{"formula": "Si", "sg": "No. 227", "case": "Ti_Si at a Lomer edge dislocation, Burgers vector 1/2⟨110⟩, line along ⟨110⟩, glide plane (001), core structure: 5/7 ring, one defect per 15.4 Å of line", "xc": "dielectric-dependent r2SCAN hybrid on r2SCAN geometries", "remark": "the same calculation in r2SCAN missed its lab check; the crystal between the cell's cores is strongly sheared", "binding energy to the dislocation (positive if they attract, charge 0) [eV]": 1.27}